Calculated properties

Q: What does PBEsol ΔSCF on r2SCAN+rVV10 geometries give for a surface Al atom (bonded to 3 N, and to Cl of the adsorbate; 0.1 Å below the adsorbate-free surface's top heavy atom; one of 3 alike) beside reacted Si2Cl6 (split into Cl4Si2 (on Al and N) and 2 × Cl (on Al)) on clean AlN(10-10) (1.08 nm⁻² coverage) (remark: its lab check passed, but had no case like this; other products may be lower)?
A: The Al 2p3/2 CLS relative to the substrate component is 0.54 eV.